Simulation summary

Compound & Symmetry & System & Method & Remark & Result \\
\hline
monoclinic HfO2 & P21/c & Lu on Hf's site next to a vacancy of O, on the O site with 3 Hf neighbours at a mean 2.08 Å, net spin 0 μB at charge -1 and 1 μB at charge -2 & DD-r²SCAN & the pair isn't bound at some charges; from an extrapolated curve; such values missed their lab check & relaxation energy (charge -2, from the geometry of charge -1) 0.78 eV; Huang Rhys factor (charge -2, from the geometry of charge -1) 19 \\
α-Al2O3 & R-3c & Pb on Al's site, net spin 1 μB at charge 0 and 0 μB at charge -1 & DD-r²SCAN & such values missed their lab check & relaxation energy (charge 0, from the geometry of charge -1) 1.35 eV; Huang Rhys factor (charge 0, from the geometry of charge -1) 28; effective phonon energy (charge 0, along the 0/-1 configuration coordinate) 39 meV; relaxation energy (charge -1, from the geometry of charge 0) 1.45 eV; Huang Rhys factor (charge -1, from the geometry of charge 0) 31; effective phonon energy (charge -1, along the 0/-1 configuration coordinate) 39 meV \\